{"formula": "B20 nickel monosilicide", "sg": "P2₁3", "case": "(001) surface, 4.5 Å film", "xc": "WC", "work function Φ [eV]": 4.68, "lab value": "NiSi (Pnma): work function 4.82 eV"}
{"formula": "1T-platinum(IV) selenide", "case": "2D sheet, 3 layers", "xc": "PBE+D3(BJ)", "work function Φ [eV]": 4.66}
{"formula": "TiMoN₂", "sg": "P3̄m1", "case": "(101̄0) surface, 4.9 Å film", "xc": "DFT-PBE", "work function Φ [eV]": 4.38}
{"formula": "rock-salt SnAs", "sg": "Fm-3m", "case": "(110) surface, 12.1 Å film", "xc": "DFT-PBE", "work function Φ [eV]": 4.53}
{"formula": "PtPdGe₂", "sg": "Pmn2₁", "case": "(100) surface, 3.6 Å film", "xc": "DFT-PBE", "work function Φ [eV]": 4.84}
{"formula": "zinc blende iron mononitride", "sg": "F4̄3m", "case": "(110) surface, 7.4 Å film", "xc": "RPBE", "remark": "doubtful", "work function Φ [eV]": 4.84}
{"formula": "PtAu", "sg": "P6̄m2", "case": "(112̄0) surface, 6.9 Å film", "xc": "DFT-PBEsol", "work function Φ [eV]": 5.17}
{"formula": "TiNbSi₄", "sg": "Amm2", "case": "(010) surface, 5.3 Å film", "xc": "DFT-PBEsol", "work function Φ [eV]": 4.60}
{"formula": "B2 MgAu", "case": "(110) surface, 9.2 Å film", "xc": "DFT-PBEsol", "work function Φ [eV]": 4.11}
{"formula": "hcp hafnium metal", "case": "(112̄0) surface, 6.4 Å film", "xc": "DFT-r2SCAN", "work function Φ [eV]": 3.10, "lab value": "Hf (hcp, P63/mmc): work function 3.9 eV (photoemission)"}
{"formula": "PtNiGeSi", "sg": "Pmn2₁", "case": "(100) surface, 3.5 Å film", "xc": "DFT-PBE", "work function Φ [eV]": 4.76}
{"formula": "WMo2", "sg": "P-3m1", "case": "(10-10) surface, 3.8 Å film", "xc": "DFT (LDA)", "work function Φ [eV]": 4.38}